crystal, space group, case, method, remark, κL at 200 K [W m⁻¹ K⁻¹], κL at 400 K [W m⁻¹ K⁻¹], κL at 600 K [W m⁻¹ K⁻¹]
3C-SiC, #216, "beryllium-on-carbon substitution, defect conc. 1E20/cm³, zero charge, 2 unpaired e⁻", r²SCAN + T-matrix and Boltzmann transport, this method missed its lab check; leaves out scattering by the defect's spin or reorientation; may not be converged in the phonon mesh, 231, 143, 107
cubic AlSb, #216, "germanium-on-aluminum substitution, 1×10²⁰ cm⁻³ of defects in the +1 charge state, neglecting phonon-carrier scattering", HSE06 (partly with r²SCAN force constants) + T-matrix and Boltzmann transport, the same calculation in r2SCAN missed its lab check on dopants that give free carriers; the defect's scattering is probably a little low, 66.3, 35.1, 23.0
zinc-blende GaP, F-43m, "Zn on Ga's site, charge -1, no free-carrier scattering, 1e20 defects/cm³", HSE06 (partly with r²SCAN force constants) + T-matrix and Boltzmann transport, the same calculation in r2SCAN missed its lab check on dopants that give free carriers; the defect's scattering is probably a little low, 150, 69.3, 43.3
diamond cubic Si, -, "substitutional fluorine atom, charge-neutral, 1 unpaired spin, F relaxed off-center to an interstitial-like position next to a vacancy, 1 × 10²⁰ defects per cm³", HSE06 (partly with r²SCAN force constants) + T-matrix and Boltzmann transport, "the same calculation in r2SCAN missed its lab check; leaves out scattering by the defect's spin or reorientation; rough, as its spin state depends on the k-points; rough, as an atom is too loosely held to be harmonic", 67.8, 41.5, 31.5
zinc-blende InP, #216, "manganese-on-indium substitution, charge state -1, 5 unpaired electrons, free-carrier scattering neglected, defect concentration 1 × 10²⁰ cm⁻³", PBEsol (partly with r²SCAN force constants) + T-matrix and Boltzmann transport, the same calculation in r2SCAN missed its lab check on dopants that give free carriers; the defect's scattering is probably a little low; leaves out scattering by the defect's spin or reorientation; the change in the bonds probably reaches beyond the atoms calculated, 41.9, 21.8, 14.0
zinc-blende AlAs, -, "gallium-on-aluminum substitution, neutral, defect concentration 1 × 10²⁰ cm⁻³", PBEsol (partly with r²SCAN force constants) + T-matrix and Boltzmann transport, the same calculation in r2SCAN missed its lab check, 73.0, 36.8, 23.7
zinc-blende GaAs, F-43m, "Zr on Ga's site, charge +1, no free-carrier scattering, 1e20 defects/cm³", r²SCAN + T-matrix and Boltzmann transport, this method missed its lab check on dopants that give free carriers; the defect's scattering is probably a little low, 33.0, 19.1, 13.4
wurtzite BeO, #186, "chromium-on-beryllium substitution, orientation-averaged, defect charge -1, spin moment 5 μB, concentration 1·10²⁰ cm⁻³, neglecting scattering by free electrons and holes", r²SCAN + T-matrix and Boltzmann transport, this method missed its lab check on dopants that give free carriers; the defect's scattering is probably a little low; leaves out scattering by the defect's spin or reorientation, 192, 121, 87.6
sapphire (Al2O3), -, "arsenic interstitial, q = +3, defect density 1×10²⁰ cm⁻³, without phonon-carrier scattering, orientational average", r²SCAN + T-matrix and Boltzmann transport, this method missed its lab check on dopants that give free carriers; the defect's scattering is probably a little low, 41.1, 19.5, 13.8
wurtzite GaN, #186, "germanium-on-gallium substitution, q = +1, defect density 1×10²⁰ cm⁻³, without phonon-carrier scattering, orientational average", HSE06 (partly with r²SCAN force constants) + T-matrix and Boltzmann transport, the same calculation in r2SCAN missed its lab check on dopants that give free carriers; the defect's scattering is probably a little low, 354, 152, 97.2
w-AlN, -, "barium-on-aluminum substitution, q = -1, defect density 1×10²⁰ cm⁻³, without phonon-carrier scattering, orientational average", HSE06 (partly with r²SCAN force constants) + T-matrix and Boltzmann transport, "the same calculation in r2SCAN missed its lab check on dopants that give free carriers; the defect's scattering is probably a little low; from a small supercell, whose images affect the defect strongly", 124, 84.2, 64.3
c-In2O3, -, "gallium-on-indium substitution, 1 × 10²⁰ cm⁻³ neutral defects on S6 indium sites", r²SCAN + T-matrix and Boltzmann transport, this method missed its lab check, 22.3, 9.46, 6.26